Calculated properties

crystal, symmetry, observed, method, calculated energy band gap [eV]
orthorhombic InOI, Pmmn, -, HSE06, 1.97
monoclinic AlGaLa₂O₆, P2₁/c, -, DD-r2SCANH with spin-orbit coupling, 6.43
tetragonal Si₂OBr₆, P4₂nm, -, HSE06, 5.50
tetragonal NiK₂Rb₂H₄, I4/mmm, -, HSE06, 0.65
rhombohedral Cr₂Ni₃O₈, R-3m, -, r2SCAN+U, 0.28
RbBaPO4, Pnma, -, HSEsol, 7.01
cubic Cs₂GeBr₆, Fm-3m, -, HSEsol, 1.99
Cs2ZnSnS4, C2, -, HSE06, 3.61
ZrNbC2, I41/amd, -, r2SCAN, 0.00
orthorhombic Li₅SiN₃, Imm2, -, HSE06, 3.64
tetragonal Al₂CuNaTe₄, I-42m, -, HSEsol, 1.68
rhombohedral Cd₃Sr₂I₁₀, R-3m, -, HSE06+D3, 3.38
hexagonal NbRbI₃, P6₃/mmc, -, r2SCAN+rVV10, 1.31
monoclinic Ba₃Ti₂O₈, Cm, -, r2SCAN, 1.91
orthorhombic Fe₂NaOF₅, Imm2, -, r2SCAN+U, 3.15
rhombohedral WMg₂Te₂Cl₄, R3m, -, HSE06, 1.35
triclinic V₃CrO₅F, P1, -, r2SCAN+rVV10, 0.76
trigonal Cd₂BaSb₂, P-3m1, -, r2SCANh, 0.64
Cs3Sb2Cl9, R3m, Cs3Sb2Cl9 (α): band gap 3.0 eV, HSE06, 3.40
orthorhombic CrInSrO₄, Pnma, -, HSE06, 3.88
KY2InS4, C2/m, -, HSEsol, 2.16
alpha-CsCl, -, "band gap 8.3 eV (CsCl type, mostly low-temperature values)", r2SCAN0, 7.72
AuSeCl, P21/m, -, HSE06+D3, 1.49
tetragonal NiYLi₄Si₃, P4/nmm, -, PBE, 0.00